Within PW91, TiNbSi<sub>4</sub>(010) surface (P2<sub>1</sub>/m) (7.1 Å film) (remark: doubtful: it includes the strain energy of another functional's geometry) is found to have an E<sub>surf</sub> of 1.39 J/m2.
L21 TiAlRu<sub>2</sub>(110) surface (6.4 Å film) was studied in DFT-PBEsol, where its E<sub>surf</sub> equals 2.61 J/m2.
The (100) surface of CoCu2 (I4/mmm) (3.7 Å film) was studied in DFT-PBE, where its E<sub>surf</sub> equals 2.19 J/m2.
The (100) surface of CoNiCu (I4mm) (4.9 Å film) was studied in DFT-r2SCAN (remark: doubtful: it includes the strain energy of another functional's geometry), where its E<sub>surf</sub> equals 2.30 J/m2.
rocksalt indium nitride(110) surface (Fm-3m) (9.8 Å film) was studied in PET-OMat-S (machine-learned potential), where its E<sub>surf</sub> equals 1.38 J/m2.
CuPt-ordered Ga<sub>0.5</sub>Al<sub>0.5</sub>As(11-20) surface (R3m) (6.0 Å film) was studied in DFT-PBEsol, where its E<sub>surf</sub> equals 0.80 J/m2.
Within r2SCAN+D3(BJ), the (11-20) surface of δ′-NbN (P63/mmc) (6.0 Å film) is found to have an E<sub>surf</sub> of 3.30 J/m2.
CoNiGeSi(010) surface (Pmc2<sub>1</sub>) (17.5 Å film) was studied in DFT-PBE (remark: doubtful: it includes the strain energy of another functional's geometry), where its E<sub>surf</sub> equals 1.95 J/m2.
Within DFT-PBE, the (111) surface of Cu3Ni (Pm-3m) (8.2 Å film) is found to have an E<sub>surf</sub> of 1.85 J/m2.
ordered Sc<sub>0.5</sub>Al<sub>0.5</sub>N(110) surface (P4/mmm) (4.3 Å film) was studied in DFT-PBEsol, where its E<sub>surf</sub> equals 1.24 J/m2.
Within PET-MAD-S 1.6+D3(BJ) (machine-learned potential), ordered LiCl<sub>0.6</sub>Br<sub>0.4</sub>(11-20) surface (R-3m) (5.4 Å film) is found to have an E<sub>surf</sub> of 0.50 J/m2.
Within MACE-MPA-0 (machine-learned potential), GeSc<sub>2</sub>Te<sub>4</sub>(100) surface (I-4m2) (5.8 Å film) is found to have an E<sub>surf</sub> of 0.13 J/m2.
alpha-PbO2-type germanium dioxide(100) surface (8.7 Å film) was studied in rigid-ion Morse (force field), where its E<sub>surf</sub> equals 2.82 J/m2.
The (110) surface of NbAs (I41md) (8.5 Å film) was studied in DFT-PBE (remark: doubtful: it includes the strain energy of another functional's geometry), where its E<sub>surf</sub> equals 1.79 J/m2.
Ti<sub>3</sub>GaAl<sub>2</sub>(001) surface (P2/m) (20.8 Å film) was studied in MACE-MPA-0 (machine-learned potential), where its E<sub>surf</sub> equals 1.58 J/m2.
The (101) surface of PtS (P42/mmc) (18.3 Å film) was studied in RPBE (remark: doubtful: it includes the strain energy of another functional's geometry), where its E<sub>surf</sub> equals 0.61 J/m2.